Compound, Symmetry, Case, Theory, Result
Mg2Pd5Sb2 (magnesium palladium antimonide), P4/mmm, 121Sb Mössbauer parameters, r2SCAN, isomer shift against InSb (Sb) 1.07 mm/s; quadrupole coupling (Sb) -6.04 mm/s; field gradient Vzz (Sb) 13.8 ×10²¹ V/m²; field gradient's asymmetry (Sb) 0.00
LaHfSbO6, P-31c, 121Sb Mössbauer parameters, r2SCAN, isomer shift against InSb (Sb) 8.22 mm/s; quadrupole coupling (Sb) -0.78 mm/s; field gradient Vzz (Sb) 1.78 ×10²¹ V/m²; field gradient's asymmetry (Sb) 0.00
Gd2GaSbO7, Imma, 121Sb Mössbauer spectrum, r2SCAN, isomer shift against InSb (Sb) 7.94 mm/s; quadrupole coupling (Sb) -5.83 mm/s; field gradient Vzz (Sb) 13.3 ×10²¹ V/m²; field gradient's asymmetry (Sb) 0.28
silver antimony selenide, C2/c, 121Sb Mössbauer parameters, r2SCAN+rVV10, isomer shift against InSb (Sb) -6.11 mm/s; quadrupole coupling (Sb) 4.97 mm/s; field gradient Vzz (Sb) -11.3 ×10²¹ V/m²; field gradient's asymmetry (Sb) 0.48
FrKNaSb (francium potassium sodium antimonide), P-3m1, 121Sb Mössbauer parameters, r2SCAN+rVV10, isomer shift against InSb (Sb) 0.92 mm/s; quadrupole coupling (Sb) -0.28 mm/s; field gradient Vzz (Sb) 0.64 ×10²¹ V/m²; field gradient's asymmetry (Sb) 0.00
Rb2PtSb2 (rubidium platinum antimonide), Cmcm, 121Sb Mössbauer parameters, r2SCAN+rVV10, isomer shift against InSb (Sb) 0.03 mm/s; quadrupole coupling (Sb) -9.90 mm/s; field gradient Vzz (Sb) 22.6 ×10²¹ V/m²; field gradient's asymmetry (Sb) 0.21
CaPtSb (calcium platinum antimonide), P-6m2, 121Sb Mössbauer parameters, r2SCAN, isomer shift against InSb (Sb) 1.64 mm/s; quadrupole coupling (Sb) -1.35 mm/s; field gradient Vzz (Sb) 3.07 ×10²¹ V/m²; field gradient's asymmetry (Sb) 0.00
ScPt6Sb, P4/mmm, 121Sb Mössbauer spectrum, r2SCAN, isomer shift against InSb (Sb) 0.64 mm/s; quadrupole coupling (Sb) -1.29 mm/s; field gradient Vzz (Sb) 2.94 ×10²¹ V/m²; field gradient's asymmetry (Sb) 0.00
CrSb(SeO3)4, P21/c, 121Sb Mössbauer parameters, r2SCAN, isomer shift against InSb (Sb) 8.13 mm/s; quadrupole coupling (Sb) 2.40 mm/s; field gradient Vzz (Sb) -5.47 ×10²¹ V/m²; field gradient's asymmetry (Sb) 0.37
LaBiSb (lanthanum bismuth antimonide), Cmce, 121Sb Mössbauer parameters, r2SCAN+rVV10, isomer shift against InSb (Sb) 0.17 mm/s; quadrupole coupling (Sb) -16.81 mm/s; field gradient Vzz (Sb) 38.3 ×10²¹ V/m²; field gradient's asymmetry (Sb) 0.02
KHgSbS3, C2/c, 121Sb Mössbauer parameters, r2SCAN+rVV10, isomer shift against InSb (Sb) -2.91 mm/s; quadrupole coupling (Sb) 12.68 mm/s; field gradient Vzz (Sb) -28.9 ×10²¹ V/m²; field gradient's asymmetry (Sb) 0.08
Ca3YSb2 (calcium yttrium antimonide), Immm, 121Sb Mössbauer parameters, r2SCAN+rVV10, isomer shift against InSb (Sb) 1.69 mm/s; quadrupole coupling (Sb) -1.15 mm/s; field gradient Vzz (Sb) 2.63 ×10²¹ V/m²; field gradient's asymmetry (Sb) 0.87
Sc6GaSb2 (scandium gallium antimonide), P-62m, 121Sb Mössbauer parameters, r2SCAN, isomer shift against InSb (Sb) 1.92 mm/s; quadrupole coupling (Sb) -0.61 mm/s; field gradient Vzz (Sb) 1.40 ×10²¹ V/m²; field gradient's asymmetry (Sb) 0.00
CdTaSbO6, P-31c, 121Sb Mössbauer parameters, r2SCAN, isomer shift against InSb (Sb) 8.11 mm/s; quadrupole coupling (Sb) -1.26 mm/s; field gradient Vzz (Sb) 2.89 ×10²¹ V/m²; field gradient's asymmetry (Sb) 0.00
half-Heusler VCoSb, -, 121Sb Mössbauer parameters, r2SCAN, isomer shift against InSb (Sb) 2.90 mm/s; quadrupole coupling (Sb) 0.00 mm/s
Ba6SbPo2I3, C2/m, 121Sb Mössbauer parameters, r2SCAN+rVV10, isomer shift against InSb (Sb) 1.13 mm/s; quadrupole coupling (Sb) -1.35 mm/s; field gradient Vzz (Sb) 3.09 ×10²¹ V/m²; field gradient's asymmetry (Sb) 0.07